1. TiNi4Cu3 in Fmmm, Ta substituting for Ti, 1 in 4: BEEF-vdW electronic density of states near the Fermi level (within about 0.4 eV) 0.608 states/eV per atom
2. CsCl-type TmCd in No. 221, Sn$_{\mathrm{Cd}}$, 1/16 substitution: PBEsol (remark: doubtful) substitutional energy -0.86 eV
3. LaRh2P2 in P3221, neutral Rh-on-P antisite, 30-atom cell: r2SCAN+SOC electronic density of states near the Fermi level (within about 0.4 eV) 0.447 states/eV per atom
4. Ag1 K1 Mg1 Se2 in No. 13: PET-OMat-S (machine-learned potential) volume per atom 29.1 Å^3/atom
5. Cr3 Cu2 S8 Ta1 in No. 166, Cd$_{\mathrm{Cr}}$, 1/6 substitution: HISS (remark: not the ground state) net magnetic moment of the simulation cell (spin only) 14.11 Bohr magnetons, maximum local spin moment 3.025 Bohr magnetons
6. Pd5 Si2 Y2 in No. 123, Zn$_{\mathrm{Si}}$, 1/8 substitution: PBEsol substitutional energy 1.29 eV
7. As2 Bi3 Sb1 Y6 in No. 2: r2SCAN lattice constant a 4.326 Å, length of lattice vector b 8.706 Å, cell length c 9.711 Å
8. Mg7 Sb1 in No. 187, Cd$_{\mathrm{Mg}}$ (site 2 of 3), 1/42 substitution: HSE06 electronic density of states near the Fermi level (within about 0.4 eV) 0.300 states/eV per atom
9. Br1 H1 S1 Tl2 in No. 11: HSE06 calculated direct gap E$_g$,dir 2.597 eV
10. Cd2 S1 Se2 Zn1 in No. 36: PBEsol formation energy per atom -0.63 eV atom⁻¹
11. Bi2 O6 U1 (11-20) surface in No. 164, film thickness 7.7 Å: MACE-MPA-0 (machine-learned potential) surface energy γ 0.48 J/m^2
12. Fe5 Ni2 Pd1 Pt2 in No. 123: PBEsol minimum optical phonon frequency ω$_{min}$ at the Γ point (imaginary modes negative) 55.79 cm⁻¹